According to RPBE//r²SCAN+rVV10, the reaction Hf* + 4 F* + CH3SH(g) → Hf vacancy + HfF3(SCH3)(g) + HF(g) at a top Hf atom (originally bonded to 6 F; already out on the surface, 6.3 Å from its lattice site) on fluorine-terminated m-HfO2(-111) with a F surface density of 18.3 nm⁻² (in a rebuilt form of the surface, 1.31 nm² cell) (remark: r2SCAN+rVV10 missed its lab check on which materials etch; the surface has many rebuilt forms, and lower ones may exist; the surface is metastable, as it has a lower form) has a ΔE_overall per atom removed of 1.90 eV.

According to HSE06-D3(BJ)//r²SCAN+rVV10, the etch reaction NiO(s) + 2 HCl(g) + 2 pyridine(g) → NiCl2(py)2(g) + H2O(g) (py = pyridine) of bulk NiO crystal (Fm-3m) (remark: only r2SCAN+rVV10 has a lab check's verdict; a structure isn't fully relaxed; another spin state is close in energy) has a ΔE_overall per atom removed of -1.71 eV.